1. CdPb5S6 (C2/m, No. 12), Bi(Pb) (site 3 of 3), substitution level 1/15: BEEF-vdW substitution energy 1.11 eV
2. CZTS (Cu2ZnSnS4) (I-4, No. 82), Ge(Zn), substitution level 1/4: HSE06 substitution energy 2.60 eV
3. GaAl3Sb4 (Cc), Zn substituting for Al (site 1 of 3), 1 in 12: HSE06 (remark: doubtful: the cell isn't fully relaxed) substitution energy 0.90 eV
4. RuV7 (Im-3m, No. 229), Mn(V) (next to 8 V), substitution level 1/28: r²SCAN substitution energy -0.22 eV
5. Ca5Ge3O11 (P-1, No. 2), Ga(Ge) (site 2 of 3), substitution level 1/6: MACE-MPA-0 (machine-learned potential) substitution energy 1.61 eV
6. MgBa3O (Pm-3m, No. 221), Sn(Mg), substitution level 1/8: vdW-DF3-opt1 (remark: doubtful: it includes the strain energy of another functional's geometry) substitution energy -1.91 eV
7. Sc4AuGa3 (P4/mmm), Li substituting for Au, 1 in 4: r²SCAN substitution energy 1.20 eV
8. Zn2SnCdTe4 (I-4, No. 82), In(Cd), substitution level 1/4: r²SCAN (remark: doubtful) substitution energy 0.80 eV
9. MoTiW2S8 (P3m1, No. 156), Sb(Mo), substitution level 1/4: LDA (remark: doubtful: it includes the strain energy of another functional's geometry) substitution energy 5.90 eV
10. NiPdGe (P4/nmm, No. 129), As(Pd), substitution level 1/8: PET-OMat-S (machine-learned potential) substitution energy 2.10 eV
11. Hg2Zn3Se5 (Cm), Ga substituting for Zn (site 1 of 3), 1 in 9: r²SCAN (remark: doubtful) substitution energy 1.08 eV
12. 2H-silver aluminate, As(Al), substitution level 1/8: PBEsol substitution energy 6.56 eV
13. tungstenite (tungsten disulfide) (P6_3/mmc, No. 194), Ba(W), substitution level 1/8: r2SCAN+rVV10 substitution energy 6.60 eV
14. L10 PtCo (P4/mmm, No. 123), Ti(Pt), substitution level 1/16: r2SCAN+rVV10 (remark: doubtful) substitution energy -0.87 eV
15. Ir8BaP4 (P-1, No. 2), As(P), substitution level 1/8: PET-OMat-S (machine-learned potential) substitution energy 1.03 eV
16. famatinite-type Cu3SbSe4, Rh(Sb), substitution level 1/4: r2SCAN+SOC (remark: doubtful: it includes the strain energy of another functional's geometry) substitution energy 0.16 eV